Computed values

| formula | space group | system | method | remark | result | experiment |
|---|---|---|---|---|---|---|
| triclinic ordered Al0.5Ga1.5Se3 | No. 1 | - | PBEsol | doubtful | mean electronic relative permittivity 7.692; long-wavelength refractive index (mean over directions) 2.773 | - |
| monoclinic Se7 Sn5 | No. 12 | - | SevenNet-l3i5 (machine-learned potential) | - | shear modulus (Hill average) 12.37 GPa; Young's modulus (Hill average) 31.23 GPa; Poisson's ratio (Hill average) 0.262; longitudinal speed of sound in a polycrystal 2.619 km/s; transverse speed of sound in a polycrystal 1.487 km/s; elastic Debye temperature 161.4 K | - |
| cubic Mg1 O1 Sc3 | No. 221 | [110], [001] shear strain component = +1.5% | HSE06 | without LO-TO splitting | highest zone-center phonon frequency 407 cm-1 | - |
| L10 CoPd | - | - | r²SCAN+SOC | - | theoretical band gap 0.0 eV | Pd0.5Co0.5 (alloy): band gap = 0 eV (metallic, no gap) |